When a neutral Ga-on-Se antisite (site 2 of 2) in gamma-GaSe (space group R3m) (28-atom cell) is calculated with PBE+D3, the net magnetic moment of the simulation cell (spin only) is 0.995 Bohr magnetons and the max. atomic spin moment m$_{s}$ is 0.270 Bohr magnetons.

We ran DFT-LDA on a neutral nickel-on-manganese antisite defect in Mn1 Ni1 O6 Ti2 (space group R3) (40-atom simulation cell) and found that its net magnetic moment of the simulation cell (spin only) is 9 Bohr magnetons and its max. atomic spin moment m$_{s}$ is 4.114 Bohr magnetons.

We ran r2SCAN meta-GGA on a neutral Y vacancy (site 2 of 2) in Sc4Y3N7 (space group C2/m) (42-atom cell) (remark: doubtful: the moment doesn't fit the electron count, so bands are partly filled on this k-mesh) and found that its net magnetic moment of the simulation cell (spin only) is 1.556 Bohr magnetons and its max. atomic spin moment m$_{s}$ is 0.215 Bohr magnetons.

When the neutral fluorine interstitial in Cd1 Mg1 O3 Zn1 (space group P2$_{1}$/m) (24-atom simulation cell) is calculated with DFT (PBEsol) (remark: doubtful: the cell, or its vacuum, may be too small for this result), the net magnetic moment of the simulation cell (spin only) is 0.500 Bohr magnetons and the max. atomic spin moment m$_{s}$ is 0.206 Bohr magnetons.

When a neutral Mo vacancy (next to 3 Se and 3 Te) in Mo2SSe2Te (space group P3m1) (under +1.6% of biaxial strain in the (0001) plane, 24-atom cell) is calculated with PBE+D3(BJ) (remark: doubtful: the moment doesn't fit the electron count, so bands are partly filled on this k-mesh), the net magnetic moment of the simulation cell (spin only) is 0.750 Bohr magnetons and the max. atomic spin moment m$_{s}$ is 0.078 Bohr magnetons.

When Ge substituting for Sb in KNa4CuSb2 (space group R-3m) (1 in 8) is calculated with DFT (PBEsol) (remark: doubtful), the net magnetic moment of the simulation cell (spin only) is 0.259 Bohr magnetons and the max. atomic spin moment m$_{s}$ is 0.047 Bohr magnetons.

When F substituting for O (site 5 of 5) in SiO2 (space group C2) (1 in 24) is calculated with DFT (PBEsol), the net magnetic moment of the simulation cell (spin only) is 1 Bohr magnetons and the max. atomic spin moment m$_{s}$ is 0.136 Bohr magnetons.

We ran DFT (PBEsol) on a carbon-for-nitrogen substitution (next to 1 Nb and 1 Ta) in N4 Nb1 O4 Ta3 (space group Cm) (C doping level: 12.5%) and found that its net magnetic moment of the simulation cell (spin only) is 1 Bohr magnetons and its max. atomic spin moment m$_{s}$ is 0.300 Bohr magnetons.

When a neutral aluminum-site vacancy (site 1 of 2) in Al1 Ga1 In1 N3 (space group Cm) (24-atom simulation cell) is calculated with r2SCAN meta-GGA, the net magnetic moment of the simulation cell (spin only) is 3 Bohr magnetons and the max. atomic spin moment m$_{s}$ is 0.639 Bohr magnetons.

When a copper-for-zinc substitution in LiNbO3-type ZnSnO$_{3}$ (1 of 8 replaced) is calculated with PBEsol+U+D3, the net magnetic moment of the simulation cell (spin only) is 1 Bohr magnetons and the max. atomic spin moment m$_{s}$ is 0.596 Bohr magnetons.

We ran DFT (PBE) on a neutral aluminum-site vacancy (site 2 of 2) in Al3 Ga1 In2 P6 (space group Cm) (36-atom simulation cell) (remark: doubtful: the moment doesn't fit the electron count, so bands are partly filled on this k-mesh) and found that its net magnetic moment of the simulation cell (spin only) is 1.111 Bohr magnetons and its max. atomic spin moment m$_{s}$ is 0.194 Bohr magnetons.

When a niobium-for-tungsten substitution in S2 Se2 V1 W1 (space group P3m1) (1 of 4 replaced) is calculated with HSE06 hybrid DFT, the net magnetic moment of the simulation cell (spin only) is 4.344 Bohr magnetons and the max. atomic spin moment m$_{s}$ is 1.054 Bohr magnetons.